Computed values

## reaction Ru(cymene)(tmm)* → Ru(CH2C(CH)CH2)(cymene)* + H* on Ru(0001) precovered with 5.0 H per nm², 1.59 nm² cell, cymene: p-cymene, tmm: trimethylenemethane
RPBE//rev-vdW-DF2 results
remark: the search may have missed a lower arrangement of the layer; any barrier to entering the layer is left out
E_a,app (from the gas-phase reactant): 1.23 eV

## the reaction HCOOH* → HCOO* + H* on Mo(110) precovered with 2.7 CH2CHCH2 per nm², 1.12 nm² cell
rev-vdW-DF2 results
remark: this method missed its lab check on clean surfaces' barriers; the barrier may be too high, as the path starts above the reactants' lowest state; any barrier to entering the layer is left out
E_a,app (from the gas-phase reactant): -0.77 eV